Simulation summary

| Compound | Symmetry | Functional | Result |
|---|---|---|---|
| Y3IrPtAgIn3 | P-6 | DFT (r2SCAN) | mean atoms-in-molecules (AIM) charge on Y 1.71 e; mean atoms-in-molecules (AIM) charge on Ir -2.01 e; mean atoms-in-molecules (AIM) charge on Pt -1.77 e; mean atoms-in-molecules (AIM) charge on Ag -0.91 e; mean atoms-in-molecules (AIM) charge on In -0.14 e |
| PbLuCuS3 | Cmcm | DFT (r2SCAN) | mean atoms-in-molecules (AIM) charge on Pb 1.17 e; mean atoms-in-molecules (AIM) charge on Lu 1.96 e; mean atoms-in-molecules (AIM) charge on Cu 0.41 e; mean atoms-in-molecules (AIM) charge on S -1.18 e |